Calculations on gaseous Sn(vinyl)4⁺ (doublet, cation of: tetravinyltin) with ωB97X-D3(BJ) yield a Hirshfeld atomic charge of Sn of 0.60 e, a least positive Hirshfeld charge on one vinyl ligand of 0.00 e, a most positive Hirshfeld charge on one vinyl ligand of 0.22 e, a Hirshfeld spin population on the Sn atom of 0.09, a lowest Hirshfeld spin population on one vinyl ligand of 0.00 and a highest Hirshfeld spin population on one vinyl ligand of 0.53.
Calculations on gaseous SnH3Me⁺ (doublet, cation of: trihydrido(methyl)tin) with ωB97X-D3(BJ) yield a Hirshfeld atomic charge of Sn of 0.70 e, a partial charge (Hirshfeld) per terminal H on the central Sn of -0.01 e, a methyl ligand charge (Hirshfeld) of 0.32 e, a Hirshfeld spin population on the Sn atom of 0.23, a Hirshfeld ρs per terminal H at the central Sn of 0.02 and a Hirshfeld-partitioned spin population of the methyl fragment of 0.72.
With ωB97X-D3(BJ), we obtain for gaseous SnH3Br (name: bromotrihydridotin) a Hirshfeld atomic charge of Sn of 0.41 e, a Hirshfeld charge on each H atom of -0.07 e and a Hirshfeld atomic charge of Br of -0.20 e.
With ωB97X-D3(BJ), we obtain for gaseous Sn(acac)⁺ (singlet, cation of: (acetylacetonato)tin) a Hirshfeld atomic charge of Sn of 0.83 e and a Hirshfeld charge of the acetylacetonate ligand of 0.17 e.
Calculations on gaseous SnCl2⁻ (doublet, anion of: tin dichloride) with ωB97X-D3(BJ) yield a Hirshfeld atomic charge of Sn of -0.15 e, a Hirshfeld charge on each Cl atom of -0.42 e, a Hirshfeld spin population on the Sn atom of 0.89 and an unpaired spin population on each chlorine from Hirshfeld analysis of 0.06.
Calculations on gaseous SnOCl⁺ (singlet, rearranged, cation of: chlorooxotin) with ωB97X-D3(BJ) yield a Hirshfeld atomic charge of Sn of 1.01 e, a Hirshfeld atomic charge of O of -0.23 e and a Hirshfeld atomic charge of Cl of 0.21 e.
With ωB97X-D3(BJ), we obtain for gaseous Sn(tBu)⁺ (singlet, cation of: (tert-butyl)tin) a Hirshfeld atomic charge of Sn of 0.80 e and a Hirshfeld charge on the tert-butyl group of 0.20 e.
With ωB97X-D3(BJ), we obtain for gaseous SnH(vinyl) (name: hydrido(vinyl)tin) a Hirshfeld atomic charge of Sn of 0.31 e, a partial charge (Hirshfeld) of the lone H on central Sn of -0.14 e and a Hirshfeld charge on the vinyl group of -0.17 e.
Calculations on gaseous SnH3 (name: tin trihydride) with ωB97X-D3(BJ) yield a Hirshfeld atomic charge of Sn of 0.26 e, a Hirshfeld charge on each H atom of -0.09 e, a Hirshfeld spin population on the Sn atom of 0.83 and an unpaired spin population on each hydrogen from Hirshfeld analysis of 0.06.
With ωB97X-D3(BJ), we obtain for gaseous SnMe(OMe)2⁺ (singlet, cation of: dimethoxo(methyl)tin) a Hirshfeld atomic charge of Sn of 0.98 e, a methyl ligand charge (Hirshfeld) of 0.16 e and a Hirshfeld fragment charge of each methoxido ligand of -0.07 e.
With ωB97X-D3(BJ), we obtain for gaseous SnF3 (name: tin trifluoride) a Hirshfeld atomic charge of Sn of 0.81 e, a Hirshfeld charge on each F atom of -0.27 e, a Hirshfeld spin population on the Sn atom of 0.67 and an unpaired spin population on each fluorine from Hirshfeld analysis of 0.11.
Calculations on gaseous Sn(OH) (name: hydroxotin) with ωB97X-D3(BJ) yield a Hirshfeld atomic charge of Sn of 0.25 e, a sum of Hirshfeld atomic charges over the OH ligand of -0.25 e, a Hirshfeld spin population on the Sn atom of 0.94 and a Hirshfeld spin density on the hydroxide ligand of 0.05.
With ωB97X-D3(BJ), we obtain for gaseous SnMe3(CH2Ph)⁺ (doublet, cation of: (benzyl)trimethyltin) a Hirshfeld atomic charge of Sn of 0.61 e, a minimum Hirshfeld partial charge on any one CH3 ligand of -0.04 e, a most positive Hirshfeld partial charge among the CH3 ligands of -0.02 e, a Hirshfeld charge on the benzyl ligand of 0.49 e, a Hirshfeld spin population on the Sn atom of 0.11 and a lowest methyl ligand spin population (Hirshfeld) of 0.01.
With ωB97X-D3(BJ), we obtain for gaseous Sn(SH)4⁻ (doublet, anion of: tetrakis(sulfanyl)tin) a Hirshfeld atomic charge of Sn of 0.20 e, a least positive Hirshfeld charge on one sulfanyl ligand of -0.32 e, a most positive Hirshfeld charge on one sulfanyl ligand of -0.28 e, a Hirshfeld spin population on the Sn atom of 0.40, a lowest Hirshfeld spin population on one sulfanyl ligand of 0.05 and a highest Hirshfeld spin population on one sulfanyl ligand of 0.25.
Calculations on gaseous SnH2(NMe3) (name: dihydrido(trimethylamine)tin) with ωB97X-D3(BJ) yield a Hirshfeld atomic charge of Sn of 0.03 e, a partial charge (Hirshfeld) per terminal H on the central Sn of -0.16 e and a Hirshfeld charge on the trimethylamine ligand of 0.28 e.
With ωB97X-D3(BJ), we obtain for gaseous Sn(iPr)⁺ (singlet, cation of: isopropyltin) a Hirshfeld atomic charge of Sn of 0.84 e and a Hirshfeld charge on the isopropyl group of 0.16 e.
Calculations on gaseous SnF4(AsH3)⁻ (doublet, in loosely held pieces, anion of: (arsine)tetrafluorotin) with ωB97X-D3(BJ) yield a Hirshfeld atomic charge of Sn of 0.49 e, a minimum Hirshfeld charge on a single F atom of -0.38 e, a maximum Hirshfeld partial charge among the F atoms of -0.35 e, a Hirshfeld spin population on the Sn atom of 0.60, a lowest Hirshfeld spin population on a single F atom of 0.05 and a highest Hirshfeld spin population among the fluorine atoms of 0.15.
With ωB97X-D3(BJ), we obtain for gaseous SnF(NH2)3 (name: triamidofluorotin) a Hirshfeld atomic charge of Sn of 0.74 e, a Hirshfeld atomic charge of F of -0.33 e and a Hirshfeld fragment charge of each amide (NH2) ligand of -0.14 e.
With ωB97X-D3(BJ), we obtain for gaseous SnH3(OMe)⁺ (doublet, cation of: trihydrido(methoxo)tin) a Hirshfeld atomic charge of Sn of 0.69 e, a partial charge (Hirshfeld) per terminal H on the central Sn of -0.01 e, a net Hirshfeld charge on the methoxide ligand of 0.36 e, a Hirshfeld spin population on the Sn atom of 0.01, a Hirshfeld ρs per terminal H at the central Sn of 0.01 and a Hirshfeld ρ_spin(OCH₃) of 0.97.
Calculations on gaseous SnEtCl⁺ (doublet, cation of: chloro(ethyl)tin) with ωB97X-D3(BJ) yield a Hirshfeld atomic charge of Sn of 0.79 e, a Hirshfeld partial charge on the ethyl (Et) ligand of 0.30 e, a Hirshfeld atomic charge of Cl of -0.09 e, a Hirshfeld spin population on the Sn atom of 0.36, a Hirshfeld spin on the Et ligand of 0.59 and a Hirshfeld spin population on the Cl atom of 0.05.
Calculations on gaseous SnH2(NMe2)2 (name: bis(dimethylamido)dihydridotin) with ωB97X-D3(BJ) yield a Hirshfeld atomic charge of Sn of 0.52 e, a partial charge (Hirshfeld) per terminal H on the central Sn of -0.09 e and a Hirshfeld charge on each NMe2 ligand of -0.17 e.
With ωB97X-D3(BJ), we obtain for gaseous SnCl3(NCO)⁻ (doublet, anion of: trichloro(isocyanato)tin) a Hirshfeld atomic charge of Sn of 0.43 e, a minimum Hirshfeld charge on a single Cl atom of -0.35 e, a maximum Hirshfeld partial charge among the Cl atoms of -0.30 e, a Hirshfeld charge on the isocyanato ligand of -0.43 e, a Hirshfeld spin population on the Sn atom of 0.44 and a lowest Hirshfeld spin population on a single Cl atom of 0.09.
Calculations on gaseous SnCl(OH)3 (name: chlorotrihydroxotin) with ωB97X-D3(BJ) yield a Hirshfeld atomic charge of Sn of 0.76 e, a Hirshfeld atomic charge of Cl of -0.18 e and a net Hirshfeld charge per coordinated OH group of -0.19 e.
Calculations on gaseous SnCl2(OMe) (name: dichloro(methoxo)tin) with ωB97X-D3(BJ) yield a Hirshfeld atomic charge of Sn of 0.56 e, a minimum Hirshfeld charge on a single Cl atom of -0.19 e, a maximum Hirshfeld partial charge among the Cl atoms of -0.18 e, a net Hirshfeld charge on the methoxide ligand of -0.19 e, a Hirshfeld spin population on the Sn atom of 0.56 and a lowest Hirshfeld spin population on a single Cl atom of 0.13.
Calculations on gaseous SnBr2 (name: tin dibromide) with ωB97X-D3(BJ) yield a Hirshfeld atomic charge of Sn of 0.43 e and a Hirshfeld charge on each Br atom of -0.21 e.
Calculations on gaseous SnMe3(OPh)⁻ (doublet, anion of: trimethyl(phenoxo)tin) with ωB97X-D3(BJ) yield a Hirshfeld atomic charge of Sn of 0.34 e, a minimum Hirshfeld partial charge on any one CH3 ligand of -0.27 e, a most positive Hirshfeld partial charge among the CH3 ligands of -0.23 e, a Hirshfeld charge on the phenoxo ligand of -0.62 e, a Hirshfeld spin population on the Sn atom of 0.57 and a lowest methyl ligand spin population (Hirshfeld) of 0.03.
With ωB97X-D3(BJ), we obtain for gaseous SnH3(CF3)⁻ (doublet, anion of: trihydrido(trifluoromethyl)tin) a Hirshfeld atomic charge of Sn of -0.04 e, a minimum Hirshfeld charge on a single H atom of -0.19 e, a maximum Hirshfeld partial charge among the H atoms of -0.15 e, a Hirshfeld charge q(CF₃) of -0.47 e, a Hirshfeld spin population on the Sn atom of 0.56 and a lowest Hirshfeld spin population on a single H atom of 0.00.
Calculations on gaseous Sn(NHMe)4 (name: tetrakis(methylamido)tin) with ωB97X-D3(BJ) yield a Hirshfeld atomic charge of Sn of 0.67 e and a Hirshfeld charge on each methylamido ligand of -0.17 e.
With ωB97X-D3(BJ), we obtain for gaseous SnH2Me2 (name: dihydridodimethyltin) a Hirshfeld atomic charge of Sn of 0.44 e, a partial charge (Hirshfeld) per terminal H on the central Sn of -0.10 e and a net Hirshfeld charge of each methyl (CH3) ligand of -0.12 e.
With ωB97X-D3(BJ), we obtain for gaseous SnMe3Cl⁺ (doublet, cation of: chlorotrimethyltin) a Hirshfeld atomic charge of Sn of 0.69 e, a minimum Hirshfeld partial charge on any one CH3 ligand of 0.07 e, a most positive Hirshfeld partial charge among the CH3 ligands of 0.29 e, a Hirshfeld atomic charge of Cl of -0.11 e, a Hirshfeld spin population on the Sn atom of 0.15 and a lowest methyl ligand spin population (Hirshfeld) of 0.04.
Calculations on gaseous SnCl2(PMe3)⁺ (doublet, cation of: dichloro(trimethylphosphine)tin) with ωB97X-D3(BJ) yield a Hirshfeld atomic charge of Sn of 0.51 e, a Hirshfeld charge on each Cl atom of -0.12 e, a Hirshfeld charge on the trimethylphosphine ligand of 0.73 e, a Hirshfeld spin population on the Sn atom of 0.59, an unpaired spin population on each chlorine from Hirshfeld analysis of 0.12 and a Hirshfeld-integrated spin density ρs on the PMe3 group of 0.17.
Calculations on gaseous SnMe2(OH)⁺ (singlet, cation of: hydroxodimethyltin) with ωB97X-D3(BJ) yield a Hirshfeld atomic charge of Sn of 0.93 e, a net Hirshfeld charge of each methyl (CH3) ligand of 0.10 e and a sum of Hirshfeld atomic charges over the OH ligand of -0.12 e.